Computed values

Task: estimate the transition-state theory on optB88-vdW//r²SCAN+rVV10 (no better than guessing on published processes) result for the initial uptake of trimethylaluminium after the inhibitor (dimethylamino)trimethylsilane (100 Pa; a layer with a one-molecule gap in each cell wherever it stays) on pristine Ru(0001) compared to a-Al2O3 with a surface OH density of 7.2 per nm² (precursor supplied at 10 Pa) (remark: r2SCAN+rVV10 missed its lab check on sticking probabilities; first steps on ideal surfaces, not a film's selectivity; one patch of a glass that a learned potential made; the slab has a lower form; this approach missed its lab check on selectivity; uptake on Ru(0001) may be too high).
Answer: log10 uptake rate on Ru(0001) minus log10 uptake rate on Al2O3 at 150 °C 0.0

Q: What does r²SCAN give for an O atom (bonded to 1 In and 2 Ga; 3.19 Å from the defect) at interstitial H (charge -1; as H on metal; nearest metals In at 1.8 Å, In at 2.0 Å, Ga at 3.0 Å, Ga at 3.0 Å and In at 3.1 Å) in glassy InGaZnO4 (remark: not checked against measurements; a learned potential made the glass; usually not the lowest form at this charge; includes a lasting rearrangement of the glass; without the cell's charged background, about 0.2 eV higher per unit of positive charge; with the core hole its sign may differ)?
A: The initial-state O 1s core-level shift (CLS) from the mean O binding energy in the defect-free film is 0.32 eV and the O 1s BE shift (initial state only, same atom, defective minus pristine) is 0.19 eV.